Simulation summary

Ba1 Mg1 P2 (011) (Pnma) by r²SCAN+rVV10 → γ_surf 0.72 J m⁻²
Ge1 O1 S4 V3 (P-1) by r²SCAN+rVV10 → theoretical density 4.14 g/cm³, decomposition energy (negative if stable) 79 meV/atom, cohesive energy Ec 5.06 eV atom⁻¹, density of states at the Fermi level 0.22 per eV per atom
Co1 O6 Sn2 (P2₁) by r²SCAN+U+rVV10 → total magnetic moment per atom 0.06 μ_B/atom
Fe1 Ni4 O5 (I4/m) by r²SCAN+U → B0 205 GPa
B1 Ge1 Mn1 O5 (Pnma) by r²SCAN+U → total magnetic moment per atom 0.00 μ_B/atom
Se2 Te1 (P-3m1) by r²SCAN+rVV10 → formation enthalpy 0.00 eV atom⁻¹
Co3 Ni4 Pt1 (001) (Pmmm) by r2SCAN meta-GGA → γ_surf 2.39 J m⁻²
F5 In3 (Pm) by AFQMC on the volume (with the RPA's size correction) → V_AFQMC 17.07 Å³ per atom, auxiliary-field quantum Monte Carlo correction to the volume 0.6 %, B_AFQMC 60 GPa
In1 Sb4 Sc1 Sr3 (P-4m2) by r2SCAN meta-GGA (remark: the magnetic order is undecided) → largest atomic magnetic moment 0.37 Bohr magnetons, magnetisation μ0M 0.00 T, magnitude of the spin polarisation of the Fermi-level density of states 0.00 %, energy by which FM order is favored over the best competing order -2 meV per magnetic atom
Fe1 N6 P3 (I-42d) by r²SCAN+rVV10 → formation enthalpy -0.43 eV atom⁻¹
SrMn3O4 (P21) by r²SCAN+U → theoretical density 4.79 g/cm³, decomposition energy (negative if stable) 26 meV/atom
LaIrAs (I41md) by revTPSS → theoretical density 10.36 g/cm³, density of states at the Fermi level 0.54 per eV per atom
Mg1 O3 V2 (I4/mmm) by r²SCAN+U → formation enthalpy -2.42 eV atom⁻¹
Ba1 Hf1 Se3 (Pnma), anion: Se by r²SCANh → hydrolysis energy (forming H₂Se) -0.71 eV per H₂O
Co1 Cr2 Ga1 (P4₂/mmc) by r2SCAN meta-GGA → formation enthalpy 0.00 eV atom⁻¹
Mo2Si2O7 (Fdd2) by r²SCAN+DMFT at 600 K → proportion of states on the magnetic ions at the poorer edge of the DMFT band gap, defined as 0 if the gap is absent or set by a broad band 84 %